DFT results

With DFT-HSE06, we obtain for the Fe–N complex ($\mathrm{Fe_{Ga}}$–$\mathrm{N_{i}}$) in wurtzite GaN (charge -1, spin 3/2, about Cs symmetry, nucleus: Ga with 5 N at 1.92 to 2.03 Å, 3.17 Å from the atom with the most spin) (remark: the isotropic part lacks core polarization) an isotropic ⁶⁹Ga hyperfine coupling a of 14.6 MHz and an axial ⁶⁹Ga hyperfine coupling b (A∥ = a + 2b) of 0.97 MHz.